First-principles data

ordered Mg0.5Zn0.5O (No. 166) / DFT-PBEsol / energy relative to the ordered C2/m structure 3.926 meV/atom
YScN2 (R-3m) / PET-MAD-S 1.6 (machine-learned potential) / energy relative to the ordered C2/m structure -14.55 meV/atom
ordered SrHf0.5Zr0.5O3 (No. 51) / DFT-PBEsol / energy relative to the ordered C2/m structure 0.342 meV/atom
Hf2CN (No. 12), R-3m atomic arrangement / DFT (LDA) (remark: doubtful: it includes the strain energy of another functional's geometry) / energy relative to the ordered C2/m structure -6.608 meV/atom
SnGeTe2 (Cm) / LAK (remark: doubtful: it includes the strain energy of another functional's geometry) / energy relative to the ordered C2/m structure -49.38 meV/atom
HfNbN2 (No. 5) / rSCAN (remark: doubtful: it includes the strain energy of another functional's geometry) / energy relative to the ordered C2/m structure 30.66 meV/atom
ordered Na0.5Li0.5YS2 (No. 1), Cm atomic arrangement / DFT (LDA) (remark: doubtful: it includes the strain energy of another functional's geometry) / energy relative to the ordered C2/m structure 25.21 meV/atom
SnIn (Imma) / DFT (r2SCAN) (remark: doubtful: it includes the strain energy of another functional's geometry) / energy relative to the ordered C2/m structure 4.112 meV/atom
Zr2CN (No. 15) / SevenNet-0 (machine-learned potential) / energy relative to the ordered C2/m structure -0.405 meV/atom
Li2CoTiO4 (P1), Cm order / MACE-MPA-0 (machine-learned potential) / energy relative to the ordered C2/m structure -2.981 meV/atom